## amorphous InGaZnO4 with 6.9 OH per nm², band of the scissor of CH2 bonded to C and N (mixed with the antisymmetric deformation of CH3 bonded to C; 2 modes per cell) at the reacting site before the step O-H* + O-SiH2(NEt2)* → (O)2SiH2* + HNEt2 (earlier: SiH2(NEt2)2 binds at O-H and loses NEt2 as HNEt2), 1.2 nm² cell
DFT-PBEsol results
remark: such values missed their lab check in r2SCAN+rVV10; one small patch, and a learned potential made the glass
intensity-weighted band center in the harmonic approximation: 1425 cm^-1

## pristine (1̄11) facet of m-HfO₂, C atom (in C6H18N3Zr; bonded to 3 H and N; one of 6 alike) of the adsorbed product of the step Zr(NMe2)4 → Zr(NMe2)3* + NMe2*, surface concentration Γ = 0.76 nm⁻²
PBEsol ΔSCF on r2SCAN+rVV10 geometries results
remark: its lab check passed, but had no case like this; the product may have lower forms
C 1s BE (vs. E_vac of the adsorbate-free surface, one-point calibration to experiment): 290.73 eV

## amorphous Ga-Zn oxide (Ga:Zn = 2:1), Ga atom (bonded to 4 O at 1.83 to 1.90 Å), defect-free, quenched sample 3
DFT (r2SCAN) results
remark: such values missed their lab check; a learned potential made the glass
⁷¹Ga quadrupolar coupling constant C_Q: -12.3 MHz
EFG asymmetry parameter η: 0.39

## surface reaction TaBr₅* + H* ⟶ TaBr₄* + HBr* over Al-terminated Al₃Ta(110) with 17.2 nm⁻² of preadsorbed H, in-plane cell area 1.4 nm²
rev-vdW-DF2 results
remark: this method missed its lab check on clean surfaces' barriers; the barrier may be too high, as the path starts above the reactants' lowest state; the layer rearranges into a higher form than its reference, and a lower one may exist; close to its periodic image, so may depend on the cell's size; the search may have missed a lower arrangement of the layer; may include a further rebuilding of the surface; the path's real top is probably higher; only an estimate, as no saddle converged; the clean surface's value is doubtful
change in transition-state energy from the clean surface, with both energies relative to the gas: 3.86 eV